Computed values

Crystal  Symmetry  Case  Functional  Remark  Distance from the Re atom to its nearest neighbour, F (charge +3) [Å]  Displacement of the Re atom from the lattice site (charge +3) [Å]  Distance from the Re atom to its nearest neighbour, F (charge +2) [Å]  Displacement of the Re atom from the lattice site (charge +2) [Å]  Distance from the Re atom to its nearest neighbour, F (charge +1) [Å]  Displacement of the Re atom from the lattice site (charge +1) [Å]
α-AlF3  R-3c  Re on Al's site  r²SCAN  this charge state isn't settled  1.83  0.00  1.89  0.01  1.95  0.00